Calculated properties

Calculations on a (112̄6) slab of rhombohedral perovskite mercury titanate (R3̄c) (slab: large) with the study of adsorption in HSE06 (starting from r2SCAN's structures) yield an E_ads of OH (HSE06) of 1.92 eV.
With LDA against the same mixture relaxed again, we obtain for InMn₂N (P6₃/mmc) (compare: mixture) a LDA decomposition energy (compound minus competing-phase mixture) of -14 meV atom⁻¹.
Calculations on Rh₂BaSb₂ (I4/mmm) with r2SCAN+rVV10 yield a formation enthalpy of -0.8 eV atom⁻¹.
With DFT (PBEsol), we obtain for Bi₂NiLa₄ (I4̄2d) a formation enthalpy of -0.6 eV atom⁻¹.
With DFT (r2SCAN), we obtain for Ta₂MnCu₃Rb₆Se₄S₈ (Fddd) a compression modulus of 19 GPa.
Experiment gives Ca2Sn (Pnma) a density of 3.47 g/cm³ (single crystal, 273 K). Calculations on Ca2Sn (P-62m) with r2SCAN+rVV10 yield a ρ of 3.45 g/cm3, an energy relative to the most stable decomposition products of 32 meV atom⁻¹ and an E_coh of 3.37 eV atom⁻¹.
With hybrid DFT (HSE06), we obtain for SrAs2O6 (P-31m) a calculated minimum vertical gap between the valence and conduction bands of 5.87 eV.
With hybrid DFT (HSE06), we obtain for BiLiOTe (P4/nmm) (elements: metals) a formation energy of the most stable exchange antisite pair of 1.20 eV.
With DFT (r2SCAN), we obtain for a (1 1 1) slab of VCr₂BO₆ (Pnma) a specific surface energy of 1.7 J m-2.
Calculations on a (3 1 0) slab of Ru₂O₅ (C2/c) with DFT (r2SCAN) yield an electron work function of 6.7 eV.
With r2SCAN+rVV10, we obtain for LiMgCd2ZnInS6 (P2/m) a net spin moment of 0.0 μ_B/atom.
Calculations on Sc₄AsS₄ (I4/m) with DFT (r2SCAN) yield a V/N of 20 Å³ per atom.